Calculated properties

Calculations on Mo3N2 (10-17) in R-3m with r2SCAN yield an E_surf of 2.7 J/m2.
With r2SCAN, we obtain for Ti2GeO6 (1 1 0) in P4_2/mnm an E_surf of 0.7 J/m2.
Calculations on Ti4ZnAl11 (1 1 2) in P4mm with r2SCAN yield an E_surf of 1.7 J/m2.
With r2SCAN, we obtain for Hf4ON (2 1 -1) in P2_1/c an E_surf of 2.2 J/m2.
With r2SCAN, we obtain for the (100) surface of LiSrYS3 in C2/m an E_surf of 0.5 J/m2.
With r2SCAN, we obtain for the (100) surface of Y3Ni2Zn9 in Immm (no spin) an E_surf of 1.3 J/m2.
Calculations on zinc blende BP (3 3 1) with r²SCAN+rVV10 (remark: may be polar) yield an E_surf of 2.6 J/m2.
With r2SCAN, we obtain for HfGe15Te8Se8 (0 1 -1) in P1 (remark: may be polar) an E_surf of 0.2 J/m2.
Calculations on Ti12Sn3SiO32 (1 0 -1) in C2 with r2SCAN yield an E_surf of 1.6 J/m2.
Calculations on the (10-12) surface of HfTi2N in P63/mmc with r2SCAN yield an E_surf of 2.1 J/m2.
Calculations on CaTl2P2 (10-10) in P6_3/mmc with r2SCAN yield an E_surf of 0.6 J/m2.
With r2SCAN, we obtain for Zr2Ni7 (1 1 1) in C2/m (spin-restricted) an E_surf of 2.5 J/m2.
Calculations on SrGa2O4 (0 1 0) in Ama2 with r2SCAN yield an E_surf of 1.2 J/m2.
With r2SCAN, we obtain for the (100) surface of LiLuCl4 in P2/c (remark: may be polar) an E_surf of 1.0 J/m2.
With r2SCAN, we obtain for the (100) surface of Mg2GeS4 in Pnma an E_surf of 0.5 J/m2.
With PBEsol, we obtain for the (10-14) surface of LiNbO3-type ZnSnO3 in R3c (remark: may be polar) an E_surf of 1.4 J/m2.